CaSr2(110) (I4/mmm), 8.7 Å thick layer by hybrid DFT (HSE06) (remark: doubtful: it includes the strain energy of another functional's geometry) → surface energy 0.4 J m-2
TiNi(010) (Pnma), 6.1 Å thick layer by DFT (LDA) (remark: doubtful: it includes the strain energy of another functional's geometry) → surface energy 2.7 J m-2
Pd2Ti(001) (I4/mmm), 12.9 Å thick layer by r2SCAN+SOC → surface energy 1.8 J m-2
CdZn4Se2Te3 (R3m), (11-20) surface, 6.3 Å film by PET-OMat-S (machine-learned potential) → surface energy 0.2 J m-2
V8Ni (I4/mmm), (100) surface, 13.0 Å film by DFT (r2SCAN) (remark: doubtful: the cells may be in different spin or electronic states, so their differences needn't come from the stated change) → surface energy 2.7 J m-2
CaVGe3 (P63/mmc), (10-10) surface, 21.3 Å film by DFT (PBEsol) → surface energy 1.0 J m-2
TaNb4Mn5 (P4/mmm), (101) surface, 11.9 Å film by PET-OMat-S (machine-learned potential) → surface energy 2.9 J m-2
YPd3Au4 (Immm), (100) surface, 7.9 Å film by r2SCAN+SOC (remark: doubtful: it includes the strain energy of another functional's geometry) → surface energy 1.4 J m-2
In4Ag(110) (I4/mmm), 4.6 Å thick layer by MACE-MPA-0 (machine-learned potential) → surface energy 0.5 J m-2
KTlCl4 (I41/a), (001) surface, 11.3 Å film by DFT (LDA) (remark: doubtful: it includes the strain energy of another functional's geometry) → surface energy 0.2 J m-2
YHfN2 (R-3m), (11-20) surface, 9.8 Å film by DFT (PBEsol) → surface energy 2.7 J m-2
Al5Ag4(100) (P-1), 4.0 Å thick layer by EAM (force field) → surface energy 1.2 J m-2
Co4TiGe6(100) (I-42m), 9.1 Å thick layer by hybrid DFT (HSE06) (remark: doubtful: it includes the strain energy of another functional's geometry) → surface energy 1.1 J m-2
Fe2HfGe(110) (Fm-3m), 4.2 Å thick layer by MACE-MPA-0 (machine-learned potential) → surface energy 1.8 J m-2
TaNiP (Pnma), (010) surface, 5.3 Å film by DFT (r2SCAN) → surface energy 2.4 J m-2
ordered Cd0.8Hg0.2Se0.2Te0.8(010) (Cm), 9.1 Å thick layer by DFT (PBEsol) → surface energy 0.3 J m-2
rock-salt zinc(II) oxide(110) (Fm-3m), 7.6 Å thick layer by DFT (PBEsol) → surface energy 1.7 J m-2
PtBi2 (Pnnm), (100) surface, 11.2 Å film by r2SCAN+SOC (remark: doubtful: it includes the strain energy of another functional's geometry) → surface energy 1.0 J m-2
CaY2Cu (P4/mmm), (110) surface, 12.4 Å film by HSEsol+SOC (remark: doubtful: it includes the strain energy of another functional's geometry) → surface energy 0.9 J m-2
K3OBr (P4/mbm), (100) surface, 18.2 Å film by HISS (remark: doubtful: it includes the strain energy of another functional's geometry) → surface energy 0.3 J m-2
ordered W0.6Mo0.4Ge0.4Si1.6(001) (C2/m), 11.4 Å thick layer by r2SCAN+D3(BJ)+SOC → surface energy 2.8 J m-2
CoRh(100) (I4_1/amd), 7.2 Å thick layer by hybrid DFT (HSE06) (remark: doubtful: it includes the strain energy of another functional's geometry) → surface energy 1.9 J m-2
NbVSi (Pnma), (001) surface, 11.8 Å film by hybrid DFT (HSE06) (remark: doubtful: it includes the strain energy of another functional's geometry) → surface energy 3.1 J m-2
Pd3Ag (Pm-3m), (111) surface, 11.3 Å film by rMS-RPBEl (remark: doubtful: it includes the strain energy of another functional's geometry) → surface energy 1.2 J m-2